Computed values

With r²SCAN, we obtain for a Ga atom (bonded to 4 O; 3.92 Å from the defect) at two interstitial H from a split H2 (charge 0; as one H on metal and a hydroxyl; the metals nearest to either H are Zn at 1.7 Å, Zn at 1.7 Å, Zn at 2.3 Å, Ga at 2.4 Å and Ga at 2.6 Å) in low-density amorphous structure of InGaZnO4 at 5.53 grams per cubic centimetre (remark: not checked against measurements; a learned potential made the glass; with the core hole its sign may differ) an initial-state Ga 1s core-level shift (CLS) from the mean Ga binding energy in the defect-free film of -0.09 eV and a Ga 1s binding energy shift in the initial-state approximation, relative to the same atom without the defect of 0.25 eV.
With r²SCAN, we obtain for a Ga atom (bonded to 4 O; 2.48 Å from the defect) at interstitial H (charge +1; as a hydroxyl; nearest metals Ga at 2.3 Å, Ga at 2.5 Å, Zn at 2.6 Å, Ga at 2.6 Å and Zn at 3.1 Å) in a-GaZnO (Ga:Zn = 5:1) (remark: not checked against measurements; a learned potential made the glass; without the cell's charged background, about 0.2 eV higher per unit of positive charge; with the core hole its sign may differ) an initial-state Ga 1s core-level shift (CLS) from the mean Ga binding energy in the defect-free film of 0.01 eV and a Ga 1s binding energy shift in the initial-state approximation, relative to the same atom without the defect of 0.11 eV.